We ran r2SCAN+rVV10 on Cd2Mg2SeTe3 (space group C2, no. 5) and found that its stiffness coefficient c11 is 62.1 GPa, its stiffness coefficient c12 is 37.8 GPa, its stiffness coefficient c13 is 30.2 GPa, its stiffness coefficient c22 is 53.8 GPa, its stiffness coefficient c23 is 37.4 GPa and its stiffness coefficient c33 is 60.6 GPa.